Simulation summary

According to HSE06, a neutral magnesium vacancy (VMg) (next to 2 Al, 8 Mg and 2 Zn) in Mg6ZnAl (space group C2/m) (relative to the pure elements, supercell of 32 atoms) (remark: doubtful: it includes the strain energy of another functional's geometry) has a defect formation energy of 0.75 eV.